- In8Se5S3 (space group P3m1): PBE+D3(BJ) mean electron mass 0.09 electron masses
- Zr3SiO8 (space group P2/m), at the lattice parameters of Sn3SiO8: DFT-PBEsol mean electron mass 0.67 electron masses
- ordered CuIn0.5Ga0.5O2 (space group P2/m): LDA+U mean electron mass 0.40 electron masses
- KLiTa2O6 (space group R3), +1.2% biaxial strain in the (0001) plane: rev-vdW-DF2 mean electron mass 0.67 electron masses